Calculated properties

1. NbAs in I41md, free-standing 0.59 nm thick (001) film, 4 atomic layers, unlike faces with the top one Nb-terminated, with 8.3 F atoms/nm² adsorbed in an ordered layer on the top face: PBEsol on rescaled r²SCAN geometries (remark: not checked against measurements) E_ads per F atom (vs. ½ F2, negative = exothermic, ZPE excluded) -4.60 eV
2. TiN in Fm-3m, free-standing 0.64 nm thick (100) film, 3 atomic layers, with 5.6 F atoms/nm² adsorbed in an ordered layer on the top face: r2SCAN meta-GGA (remark: not checked against measurements) E_ads per F atom (vs. ½ F2, negative = exothermic, ZPE excluded) -4.41 eV
3. scandium trialuminide in Pm-3m, unsupported 0.72-nm-thick nanosheet with (110) faces, made, 5-atomic-layer slab, Al termination on both surfaces, ordered F overlayer adsorbed on the upper one at a coverage of 4.2 atoms/nm²: PBEsol on rescaled r²SCAN geometries (remark: not checked against measurements) E_ads per F atom (vs. ½ F2, negative = exothermic, ZPE excluded) -4.62 eV
4. molybdenum in Im-3m, unsupported 0.63-nm-thick nanosheet with (100) faces, made, 4-atomic-layer slab, ordered F adsorption on the top side at a coverage of 10.1 × 10¹⁴ atoms/cm²: RPBE on rescaled r²SCAN geometries (remark: not checked against measurements) E_ads per F atom (vs. ½ F2, negative = exothermic, ZPE excluded) -4.02 eV